aqueous [Pd(NO3)2(H2O)2], square planar, singlet, ligand bound by 2 O; ligand, in any protonation state: nitrate by ωB97M-V/SMD//B3LYP-D4 with no outer waters -> Pd–O(ligand) Wiberg bond index 0.35, Pd–OH2 Wiberg bond index 0.33